AlB₂N₂P in #44, neutral B monovacancy (VB) (next to 4 N), relative to the pure elements, supercell of 30 atoms | DFT-PBEsol | energy of formation -0.57 eV
rock-salt NaF, Ag incorporated on the Na sublattice (AgNa), substituted fraction x = 1/16 | DFT-PBEsol | substitutional energy 3.80 eV
IrRu in #166 | PW91 | calculated band gap 0.00 eV
ordered Ba₀.₂₅Ca₀.₇₅TiO₃ in #229 | rigid-ion Morse (force field) (remark: doubtful: the cell and its end members may not have kept one structure) | ΔH_mix relative to BaTiO₃ (Pm3̄m) and CaTiO₃ (Pm3̄m) 9.467 meV/atom
vacancy-ordered double perovskite Rb2HfCl6 in Fm-3m | DFT-PBEsol | volume 28.0 Å3/atom
ZrSiC₂ in #160 | HSE06@PBE | calculated band gap 1.81 eV
ordered HfS₀.₅SeTe₀.₅ in #156, with +1.2% equibiaxial strain parallel to (0001) in the ordered crystal's frame | rSCAN | N(E) within ~0.4 eV of EF 0.133 states/eV per atom
ordered In₀.₅Al₀.₅P₀.₅As₀.₅ in #160, neutral In-on-P antisite (InP), supercell size: 28 atoms | DFT-PBE (remark: doubtful) | net μ_spin per cell 0.460 μB | maximum site-projected spin moment 0.068 μB
ordered NbBr₃.₅Cl₀.₅ in #8 | PBE+D3(BJ) | electron band mass 1.73 m_0
NiPd, (100) thin film, ~13 Å slab cut parallel to {111} of the cubic parent structure, with Pt occupying the outermost Pd sites | DFT-PBEsol | work function Φ 5.51 eV
MoZrW₂Se₈, two-dimensional crystal | DFT-PBEsol | in-plane ⟨Y2D⟩ 86.18 N/m | mixing enthalpy ΔH_mix with respect to WMoSe₄ and WZrSe₄ in the same 2D structure 39.66 meV/atom
Ga₄PN₃ in #215 | DFT-PBEsol | unit-cell edge length a 4.742 angstrom
Mg₂Ba, (101̄0) thin film, approximately 11 Å thick, with In on the outermost Mg sites | vdW-DF-C09 | N(E) within ~0.2 eV of EF 0.845 states/eV per atom
AlB₃N₄ in #6, Ge incorporated on the Al sublattice (GeAl), substituted fraction x = 1/4 | DFT (LDA) | net μ_spin per cell 1 μB | maximum site-projected spin moment 0.402 μB
ZnCd₂S₂Se(100) surface in #44, 8.1 Å thick film | HSE06@PBE | calculated band gap 2.73 eV
hcp Os, neutral C interstitial (Cᵢ), relative to the pure elements, supercell of 36 atoms | LAK (remark: doubtful: it includes the strain energy of another functional's geometry) | energy of formation 3.72 eV
Zn2TeSe in Cm | DFT-PBEsol | volume 25.0 Å3/atom
rock-salt LaSe in Fm-3m, (001) surface, 18.3 Å film | DFT-PBE | N(E) within ~0.2 eV of EF 0.590 states/eV per atom
ordered NiSn₀.₁₂₅Ge₀.₁₂₅Si₀.₇₅ in #38 | DFT (LDA) | N(E) within ~0.4 eV of EF 0.321 states/eV per atom
Ga₂InP₃ in #44, with -1% equibiaxial strain parallel to (001) in the ordered crystal's frame | DFT-r2SCAN | calculated maximum gap around the Fermi energy 1.753 eV | calculated electronic gap between occupied and empty levels 1.753 eV
15R-SiC | SCAN | calculated maximum gap around the Fermi energy 2.323 eV | calculated electronic gap between occupied and empty levels 2.323 eV; vs experiment: band gap = 3.0 eV (15R, indirect)
wurtzite AlAs(112̄0) surface, 4.0 Å thick film | PBE0@PBE | electron affinity 3.10 eV; vs experiment: AlAs (zincblende, F-43m): electron affinity = 3.5 eV (298 K)
NiTc in #123 | AM05 (remark: doubtful: the cell and its end members may not have kept one structure) | mixing enthalpy (reference states: Tc and Ni, both in space group Fm3̄m) -2.529 meV/atom
MgGeN₂ in #156 | PET-OMat-S (machine-learned potential) | G_VRH 70.91 GPa | modulus of elasticity (Hill average) 179.0 GPa | elastic stiffness coefficient c11 227.9 GPa | elastic stiffness coefficient c12 89.87 GPa | elastic stiffness coefficient c13 52.28 GPa | elastic stiffness coefficient c33 284.0 GPa
Bi₂O₂Se(101) surface in #139, 7.4 Å thick film | DFT-PBEsol | electron affinity 3.06 eV
Li8SrCaB4O12 in P2/m | MACE-MPA-0+D3(BJ) (machine-learned potential) | B0 81 GPa
PdSbSe in P213, neutral N interstitial, 24-atom cell, from the pure elements | PET-OMat-S (machine-learned potential) | energy of formation 2.55 eV
Sn2SiGe3 in P3m1, Al substituting for Sn (site 2 of 2), 1 in 8 | DFT-PBE | substitutional energy -0.01 eV
GaCuSSe in #156 | PW91 | N(E) within ~0.4 eV of EF 0.250 states/eV per atom
HfTaSe4, Cl substituting for Se (next to 1 Hf and 2 Ta) in a sheet, under -3% of biaxial strain in its plane, 12.5% Cl | LDA (VWN) | N(E) within ~0.4 eV of EF 0.403 states/eV per atom
NbZrTa₂HfC₅(010) surface in #44, 4.5 Å thick film | DFT-r2SCAN (remark: doubtful: it includes the strain energy of another functional's geometry) | surface energy σ 1.82 J/m²
ReMo₂TiS₈ in #25, N incorporated on the S sublattice (NS) (next to 2 Mo and 1 Ti), substituted fraction x = 1/16 | PBE+D3(BJ) | substitutional energy 1.81 eV